Calculated properties

When SrIrFe [Imma] is calculated with GGA-PBEsol, the aggregate compressional wave velocity V<sub>P</sub> is 4.076 km/s, the v<sub>t</sub> (polycrystal) is 2.094 km/s and the Debye characteristic temperature from elastic data is 267.0 K.